First-principles data

r2SCAN+rVV10 gives RbPbSb (Imm2) a lowest optical phonon frequency at Γ of 31 cm-1 and a highest Γ-point phonon frequency including LO–TO splitting of 167 cm-1.
r2SCAN+U+rVV10 gives Co2WCl7 (P2/c) a lowest optical phonon frequency at Γ of 17 cm-1 and a maximum phonon frequency ω_max at the Gamma point (no NAC) of 324 cm-1.
r2SCAN+rVV10 predicts that Cs3Au3As2 (R-3m, No. 166) has a lowest optical phonon frequency at Γ of 40 cm-1 and a highest Γ-point phonon frequency including LO–TO splitting of 227 cm-1.
r2SCAN+rVV10 gives MoP3S2 (P-3m1, No. 164) a lowest optical phonon frequency at Γ of 18 cm-1 and a highest Γ-point phonon frequency including LO–TO splitting of 559 cm-1.
r2SCAN+rVV10 gives MgIn2Se4 (magnesium indium selenide) (I-42m, No. 121) a lowest optical phonon frequency at Γ of 65 cm-1 and a highest Γ-point phonon frequency including LO–TO splitting of 304 cm-1.
r2SCAN+rVV10 gives NaHg2O2I (P6222, No. 180) a lowest optical phonon frequency at Γ of 19 cm-1 and a highest Γ-point phonon frequency including LO–TO splitting of 633 cm-1.
r2SCAN+D4 gives H2IBrO2 (P1, No. 1) a lowest optical phonon frequency at Γ of 59 cm-1 and a highest Γ-point phonon frequency including LO–TO splitting of 3628 cm-1.
r2SCAN+rVV10 gives ThSeS (Pnma, No. 62) a lowest optical phonon frequency at Γ of 59 cm-1 and a highest Γ-point phonon frequency including LO–TO splitting of 332 cm-1.
HSE06 predicts that wurtzite magnesium telluride (P63mc, No. 186) has a lowest optical phonon frequency at Γ of 42 cm-1 and a maximum phonon frequency ω_max at the Gamma point (no NAC) of 263 cm-1.
r2SCAN+rVV10 predicts that Pb2ThO4 (P4/nmm) has a lowest optical phonon frequency at Γ of 28 cm-1 and a highest Γ-point phonon frequency including LO–TO splitting of 581 cm-1.